Calculated properties

1. La4Cu2O [I4/mmm]: r2SCAN+rVV10 theoretical E_gap 0.00 eV